Simulation summary

At the r2SCAN+rVV10 level, a short-circuited W(110)/wurtzite Al₀.₇₅Y₀.₂₅N(0001)/W(110) capacitor (8 cation planes thick, ordered alloy with zigzag chains of the rarer cation, bcc W strained to fit the film, single domain, at the interface that the polarization points toward) (remark: not checked against measurements; the electrode is strained by up to 5.4%; an interface reacted; the film reconstructed here) shows a number of contacts from film N to electrode W, normalized by interface area of 5.4 per nm², a shortest N(film)–W(electrode) distance of 2.08 Å, an average length of interfacial contacts between N atoms of the film and W atoms of the electrode of 2.15 Å, a number of contacts from film Al to electrode W, normalized by interface area of 20.1 per nm², a shortest Al(film)–W(electrode) distance of 2.71 Å and an average length of interfacial contacts between Al atoms of the film and W atoms of the electrode of 2.96 Å.